rev-vdW-DF2 gives the band of the Si-O stretch of OH bonded to Si (mixed with the motion of the slab's own bonds; the lower in wavenumber of 2 such; one mode per cell) at the reacting site before the step O-HfCl3* + HCOOH → O-HfCl2(O2CH)* + HCl (earlier: HfCl4 binds at O-H and loses Cl as HCl) on α-cristobalite SiO₂(101) with a single-silanol density of 4.9 nm⁻² (1.6 nm² supercell) (remark: not checked against measurements) an infrared intensity (per cell, field normal to the surface) of 41 km/mol.